DFT results

PBEsol predicts that the band of the twist of SiH2 bonded to two Si (2 modes per cell) at the reacting site before the step H* + H* → H2(g) (with one atom from each of two neighbouring top atoms that aren't dimerised (SiH-H and SiH-H); each site atom also has an outer H) on H-capped (001) face of silicon with 2×1 periodicity (cell area 2.4 nm²) (remark: not checked against measurements; rough, from few k-points) has an infrared intensity per cell, sum of the two in-plane polarizations of 15 km/mol.
PBEsol gives the band of the O-H stretch of hydrogen-bonded OH bonded to Si (the lower in wavenumber of 2 such; one mode per cell) at the reacting site before the step O-H* + Hf(NEtMe)4 → O-Hf(NEtMe)3* + HNEtMe on amorphous SiO2 with 4.1 OH/nm² (cell area 1.5 nm²) (remark: not checked against measurements; one small patch, and a learned potential made the glass; rough, from few k-points) an infrared intensity per cell, sum of the two in-plane polarizations of 2600 km/mol.